DFT results

When Pd8InSb2 (Cm) is calculated with DFT-r2SCAN, the electrons per atom (filled shells, Pd 4d) is 9.4, the band centre from the Fermi level (filled shells, Pd 4d) is -2.85 eV, the electrons per atom (filled shells, In 5s) is 1.2, the band centre from the Fermi level (filled shells, In 5s) is -6.11 eV, the electrons per atom (filled shells, In 5p) is 2.0 and the band centre from the Fermi level (filled shells, In 5p) is -3.31 eV.
When GaAuSb (P-1) is calculated with DFT-r2SCAN, the electrons per atom (filled shells, Au 5d) is 9.5, the band centre from the Fermi level (filled shells, Au 5d) is -5.27 eV, the electrons per atom (filled shells, Ga 4s) is 1.4, the band centre from the Fermi level (filled shells, Ga 4s) is -6.18 eV, the electrons per atom (filled shells, Ga 4p) is 2.0 and the band centre from the Fermi level (filled shells, Ga 4p) is -3.94 eV.
When PdRb$_{2}$CsF$_{5}$ (P4/mbm) is calculated with DFT-r2SCAN, the electrons per atom (filled shells, F 2p) is 5.7 and the band centre from the valence band top (filled shells, F 2p) is -2.73 eV.
We ran DFT-r2SCAN on LaYInGa (P4mm) and found that its electrons per atom (filled shells, La 5d) is 2.2, its band centre from the Fermi level (filled shells, La 5d) is -1.85 eV, its electrons per atom (filled shells, La 4f) is 0.2, its band centre from the Fermi level (filled shells, La 4f) is -1.02 eV, its electrons per atom (filled shells, Y 4d) is 2.0 and its band centre from the Fermi level (filled shells, Y 4d) is -2.12 eV.
When Mg2ZrCo (P4mm) is calculated with DFT-r2SCAN, the electrons per atom (filled shells, Zr 4d) is 3.4, the band centre from the Fermi level (filled shells, Zr 4d) is -1.83 eV, the electrons per atom (filled shells, Co 3d) is 7.9 and the band centre from the Fermi level (filled shells, Co 3d) is -2.20 eV.
When C8H14CuN4O6 (P21) is calculated with r²SCAN+rVV10, the electrons per atom (filled shells, N 2p) is 4.0, the band centre from the valence band top (filled shells, N 2p) is -5.83 eV, the electrons per atom (filled shells, H 1s) is 0.5 and the band centre from the valence band top (filled shells, H 1s) is -6.57 eV.
We ran r²SCAN+rVV10 on C$_{11}$H$_{14}$N$_{2}$O$_{6}$S (P2$_{1}$) and found that its electrons per atom (filled shells, C 2p) is 2.6, its band centre from the valence band top (filled shells, C 2p) is -5.12 eV, its electrons per atom (filled shells, H 1s) is 0.6, its band centre from the valence band top (filled shells, H 1s) is -6.02 eV, its electrons per atom (filled shells, O 2p) is 4.6 and its band centre from the valence band top (filled shells, O 2p) is -3.88 eV.
When BiTiBO5 (C2/c) is calculated with DFT-r2SCAN, the electrons per atom (filled shells, Bi 6s) is 1.9, the band centre from the valence band top (filled shells, Bi 6s) is -8.30 eV, the electrons per atom (filled shells, Bi 6p) is 1.2, the band centre from the valence band top (filled shells, Bi 6p) is -4.30 eV, the electrons per atom (filled shells, Ti 3d) is 1.9 and the band centre from the valence band top (filled shells, Ti 3d) is -4.04 eV.
When InNb$_{12}$Sb$_{3}$ (Pmmm) is calculated with DFT-r2SCAN, the electrons per atom (filled shells, Sb 5s) is 1.3, the band centre from the Fermi level (filled shells, Sb 5s) is -10.55 eV, the electrons per atom (filled shells, Sb 5p) is 3.3 and the band centre from the Fermi level (filled shells, Sb 5p) is -4.13 eV.
When AlCo$_{2}$Ti$_{3}$ (P4/mmm) is calculated with DFT-r2SCAN, the electrons per atom (filled shells, Ti 3d) is 3.0, the band centre from the Fermi level (filled shells, Ti 3d) is -2.09 eV, the electrons per atom (filled shells, Co 3d) is 7.8, the band centre from the Fermi level (filled shells, Co 3d) is -2.70 eV, the electrons per atom (filled shells, Al 3p) is 2.5 and the band centre from the Fermi level (filled shells, Al 3p) is -3.13 eV.
We ran r²SCAN+U on CoCuRb$_{2}$F$_{6}$ (Cmmm) and found that its electrons per atom (filled shells, F 2p) is 5.8 and its band centre from the valence band top (filled shells, F 2p) is -3.58 eV.
We ran DFT-r2SCAN on BiGaAu$_{6}$ (P4/mmm) and found that its electrons per atom (filled shells, Bi 6s) is 2.0, its band centre from the Fermi level (filled shells, Bi 6s) is -11.12 eV, its electrons per atom (filled shells, Bi 6p) is 3.2 and its band centre from the Fermi level (filled shells, Bi 6p) is -3.30 eV.
We ran DFT-r2SCAN on Sc$_{2}$Na$_{3}$SbS$_{6}$ (C2/m) and found that its electrons per atom (filled shells, Sc 3d) is 1.6, its electrons per atom (filled shells, Sb 5s) is 1.9, its band centre from the valence band top (filled shells, Sb 5s) is -7.71 eV, its electrons per atom (filled shells, Sb 5p) is 2.2, its electrons per atom (filled shells, S 3p) is 4.9 and its band centre from the valence band top (filled shells, S 3p) is -2.54 eV.
When Sb$_{2}$Te$_{2}$Se (Pnma) is calculated with r²SCAN+rVV10, the electrons per atom (filled shells, Sb 5s) is 1.9, the band centre from the valence band top (filled shells, Sb 5s) is -8.93 eV, the electrons per atom (filled shells, Sb 5p) is 2.7, the electrons per atom (filled shells, Te 5s) is 1.9, the band centre from the valence band top (filled shells, Te 5s) is -10.96 eV and the electrons per atom (filled shells, Te 5p) is 4.3.
We ran DFT-r2SCAN on GaIr (C2/m) and found that its electrons per atom (filled shells, Ir 5d) is 8.1, its band centre from the Fermi level (filled shells, Ir 5d) is -3.04 eV, its electrons per atom (filled shells, Ga 4s) is 1.0, its band centre from the Fermi level (filled shells, Ga 4s) is -7.69 eV, its electrons per atom (filled shells, Ga 4p) is 2.1 and its band centre from the Fermi level (filled shells, Ga 4p) is -4.86 eV.
We ran DFT-r2SCAN on Nb$_{4}$SrO$_{6}$ (P4/mmm) and found that its electrons per atom (filled shells, Nb 4d) is 3.4, its band centre from the Fermi level (filled shells, Nb 4d) is -3.95 eV, its electrons per atom (filled shells, O 2p) is 4.9 and its band centre from the Fermi level (filled shells, O 2p) is -6.25 eV.